Simulation summary

We ran optB88-vdW on rev-vdW-DF2 geometries on an ordered monolayer of the phosphonic acid C11H25O3P (R-PO(OH)2 → RPO3H* + ½ H2, R = undecyl) on bare Co(0001) substrate (3.81 molecules per nm², 1 per cell) (remark: not checked against measurements; uncertain by about 0.2 μB) and found that its change in spin moment of the ferromagnetic slab upon adsorption is 0.0 μB per molecule.